{"compound": "Ba1 Ca1 Fe1 S6 Sr1", "space_group": "P4_2/mmc", "method": "SOGGA", "calculated band gap [eV]": 0.00}
{"compound": "As2 B1 Ga2 N1", "space_group": "P3m1", "method": "GGA-PBEsol", "calculated band gap [eV]": 0.00}
{"compound": "TaNbW6S12Se4", "space_group": "Imm2", "method": "HSE06+D3(BJ)", "calculated band gap [eV]": 0.00}
{"compound": "Cu1 In1 O6 Sn2", "space_group": "R3", "system": "-4.5% uniaxial strain along [0001], other dimensions held", "method": "DFT-LDA", "calculated band gap [eV]": 0.00}